Simulation summary

PET-OMat-S (machine-learned potential) gives W2CoNiSi8 (P2/m, monoclinic) a bulk modulus B_0 of 166 GPa.